DFT results

## amorphous 1:3:2 indium-gallium-zinc oxide, O atom (of a hydroxyl; neighbours Ga at 1.91 Å (which has 5 O), Zn at 2.07 Å (5 O); H at 0.971 Å; 0.97 Å from the defect) at interstitial H (charge +1; as a hydroxyl; nearest metals Ga at 2.3 Å, Ga at 2.4 Å, Zn at 2.5 Å, Zn at 2.9 Å and Ga at 3.1 Å), convolved with a 1 eV broadening function, energies calibrated on the observed peak of ZnO
LAK with a full core hole on r2SCAN geometries results
remark: such values missed their lab check; a learned potential made the glass; includes a lasting rearrangement of the glass
leading-edge position of the O K-edge XAS at σ_abs = 0.25 Mb: 533.69 eV
O K-edge XAS centroid (528–548 eV): 539.38 eV
position of the 1st of 3 absorption peaks at the O K edge: 536.1 eV
O K-edge photoabsorption peak location (no. 2 of 3): 540.2 eV
oxygen K-edge NEXAFS peak position (3rd peak out of 3): 542.2 eV

## bare monoclinic-phase HfO2 (-111) substrate, surface Hf atom (bonded to 6 O, and to Cl of the adsorbate; 1.1 Å below the adsorbate-free surface's top heavy atom; one of 2 alike) beside intact adsorbed TaCl5, surface coverage 0.76 nm⁻²
r2SCAN ΔSCF on r2SCAN+rVV10 geometries results
remark: its lab check passed, but had no case like this; its calibration, in a metal, may not carry over; less sure for a transition metal in a compound
Hf 4f7/2 core-level binding energy (CLBE, from the surface's pre-adsorption vacuum level, aligned to one measured peak): 21.68 eV

## diamond cubic Si [Fd-3m], Au on Si's site next to interstitial vanadium (V, which isn't a vacancy), charge 0, spin 1, about C3v symmetry, nucleus: Au with 4 Si at 2.34 to 2.44 Å and 1 V at 2.58 Å, part of the defect, 2.58 Å from the atom with the most spin
DD-PBE0 on HSE06 geometries results
local spin population from Voronoi analysis: -0.094 electrons

## clean Al(111) surface, W atom (bonded to 6 F, and to Al of the surface) of intact adsorbed WF6, surface coverage 0.91 nm⁻²
r2SCAN+rVV10 results
remark: partly dissociated, with a bond stretched by over 18%; at best metastable, as a reacted form is lower
smallest bond length d(W–F): 1.84 Å
longest W–F bond: 2.33 Å
W–Al bond length to the surface: 2.75 Å
z coordinate relative to the highest non-hydrogen atom of the slab without adsorbate: 2.6 Å

## neutral In–N bond hydrolysis in In(OH)F(H2O)–NHIn(OH)2(H2O) (InN cluster model) in water, model with 3 extra explicit waters, bond hydrolysis in pure water
ωB97M-V/C-PCM//B3LYP-D4 results
remark: this method missed its lab check; the metal has fewer neighbors than in many solids, so may react far more easily than its film; the metal may hold too few waters; ωB97M-V's barriers on metals are below measured ones; forms with a further bridge, which can be much lower, were left out
Gibbs free energy barrier at 25 °C (largest rise from the reactants or any preceding minimum): 66.1 kJ mol⁻¹
log₁₀(k_TST/s⁻¹) per bond (pure H₂O, 25 °C): 1.2

## Zn in place of one Cu atom in the top plane of the Cu(100) surface
rev-vdW-DF2 results
remark: this method missed its lab check on pure metals
ΔE_sub (Zn from Zn(s), Cu to Cu(s)): -0.50 eV
E_seg (vs. equivalent site 5.4 Å deep, negative when this site is preferred): -0.25 eV

## aqueous hydrolysis of the silicon–nitrogen bond by H2O in silicon nitride modeled as the SiF3-NHSiH3 cluster, associative pathway in pure water, 2 extra explicit H2O
r2SCAN-D4/SMD//B3LYP-D4 results
remark: this method missed its lab check
Gibbs free energy change for forming the third intermediate (adduct) from the isolated reactants at 25 °C: 5.4 kJ mol⁻¹
ΔG(TS4) vs. separated reactants (H transfer, 25 °C): 7.5 kJ mol⁻¹
free energy of the adduct INT4 relative to the isolated reactants at 25 °C: -25.6 kJ mol⁻¹
ΔG_PC relative to isolated reactants (T = 25 °C): -53.5 kJ mol⁻¹

## hydroxylated α-Al2O3(0001) with a bridging OH density of 15.3 nm⁻², band of the antisymmetric Si-C stretch of CH3 bonded to Si (mixed with the Al-O stretch of OH bonded to two Al; 2 modes per cell) at the reacting site before the step O-SiMe3* + Al2Me6 → O-Al2Me5* + SiMe4 (earlier: SiMe3(NMe2) binds at O-H and loses NMe2 as HNMe2), 1.4 nm² per periodic cell
rev-vdW-DF2 results
remark: not checked against measurements
out-of-plane IR intensity per cell: 14 km/mol

## AlSb (F-43m) with Be on 6.25% of the Al sites (1.1×10²¹ cm⁻³), periodic array of neutral dopants, at the undoped r2SCAN+rVV10 lattice, no spin-orbit coupling
r²SCAN results
remark: not checked against measurements
distance of E_F below the VB edge: 0.271 eV
E_C − E_F: 1.713 eV

## amorphous GeS2 network, reaction S-S + H2 → S-H + H-S of one molecule with one S-S bond, at one 2.06 Å bond picked for a low transition state, for a low product and as typical, with the attacked S bonded to 1 S and 1 Ge, and the leaving S to 1 S and 1 Ge at an angle of 101° to the bond
rev-vdW-DF2 on r2SCAN+rVV10 geometries results
remark: barely checked against measurements; a learned potential made the glass; other bonds change too; probably about 0.2 eV too low, to judge by coupled cluster on molecules
energy of the transition state with respect to the separated reactants (free molecule and glass): 1.90 eV
activation energy relative to the molecule's lowest-energy state next to the bond: 1.99 eV

## a-Ta2O5 with OH coverage of 4.7 nm⁻², surface O atom (bonded to H and Ta, and to Hf of the adsorbate; donating an H bond to O; 1.1 Å below the adsorbate-free surface's top heavy atom) beside the adsorbed product of the step O-Hf(NEtMe)3* + H2O → O-Hf(NEtMe)2(OH)* + HNEtMe (earlier: Hf(NEtMe)4 binds at O-H and loses NEtMe as HNEtMe), surface coverage 0.79 nm⁻²
r2SCAN ΔSCF on r2SCAN+rVV10 geometries results
remark: its lab check passed, but had no case like this; one small patch, and a learned potential made the glass; the surface is metastable, as it has a lower form; the product may have lower forms
O 1s core-level binding energy (CLBE, from the surface's pre-adsorption vacuum level, aligned to one measured peak): 536.36 eV
O 1s BE shift from the substrate signal: 1.13 eV
initial-state component of the O 1s binding energy shift with respect to the substrate line: 0.18 eV
final-state term of ΔE_B(O 1s) relative to the substrate peak: 0.95 eV

## amorphous GeSe, reaction Ge-Se + NH3 → Ge-NH2 + H-Se of one molecule with one Ge-Se bond, lowest found in a search over such bonds
r2SCAN+rVV10 results
remark: barely checked against measurements; a learned potential made the glass; probably about 0.2 eV too low, to judge by coupled cluster on molecules
energy of the transition state with respect to the separated reactants (free molecule and glass): 1.04 eV

## amorphous In-Ga-Zn oxide (In:Ga:Zn = 4:2:3), Zn atom (bonded to 4 O; 2.55 Å from the defect) at an O vacancy with one H 3.4 Å away (charge -1; as H on metal; the missing O was bonded to 1 In, 1 Ga and 2 Zn; the metals nearest to the vacant site are In at 1.4 Å, In at 2.1 Å, In at 2.1 Å, Zn at 3.0 Å and Ga at 3.4 Å)
r²SCAN results
remark: not checked against measurements; a learned potential made the glass; metals trap two of the electrons, and in HSE06 such forms are almost never as stable as charge +1; without the cell's charged background, about 0.2 eV higher per unit of positive charge; with the core hole its sign may differ
initial-state contribution to the Zn 1s binding energy shift from the average over Zn atoms in the defect-free film: 0.45 eV
Zn 1s BE shift (initial state only, same atom, defective minus pristine): 0.06 eV

## bare GaP(110), etch step *GaCl + Cl2(g) → *GaCl-Cl + Cl (on 1 P), where Cl is shared with Ga (Cl2 splitting its Cl-Cl bond; once the site has reacted with 1 Cl2), 1.25 nm² cell
HSE06-D3(BJ)//r2SCAN+rVV10 results
remark: its k-points omit Γ, so the gap may be too wide
computed E_gap (thin slab, incl. surface states, before reaction): 2.27 eV
slab valence band maximum (VBM) including surface states, relative to vacuum, before reaction: -6.45 eV
slab LUMO energy vs. vacuum before the reaction step: -4.17 eV
computed thin-slab band gap including surface states with the products adsorbed: 2.24 eV

## Cl-for-Al substitution at the coincidence-site-lattice interface of IrAl(110) with O-terminated α-quartz SiO2(0001), 1 solute per 1.27 nm², 10:6 surface unit cell match, twist angle 0°, SiO2 strain 1.4% and -0.6%
r²SCAN results
remark: this method missed its lab check; an idealized interface, with no sites tried inside the SiO2; the partner has distorted; the host has moments that may be an artifact; a lower, rearranged form isn't counted; the conductor would break within itself first; the fracture surfaces are metastable; the bare oxygen-rich face may have a lower form
change in ideal work of separation per segregant atom, Rice-Wang thermodynamic model, segregant on the IrAl fracture surface (negative if embrittling): -3.23 eV
ΔW_sep/A, solute on the IrAl fracture surface: -0.41 J/m2

## w-AlN, nearest-neighbor Zr_Al–Be_Al pair, charge +1, spin 1/2, about C1 symmetry, nucleus: Al with 4 N at 1.87 to 1.90 Å, 1.89 Å from the atom with the most spin, the lower in isotropic coupling's size of 2 such
HSE06 results
²⁷Al C_Q: 5.13 MHz
electric field gradient asymmetry parameter: 0.28
local spin population from Voronoi analysis: -0.002 electrons
N_s↑ − N_s↓ in the atom's PAW sphere: -0.003 electrons
integrated p spin density inside the atomic PAW sphere: -0.005 electrons
d-projected spin magnetization within the atom's PAW sphere: 0.004 electrons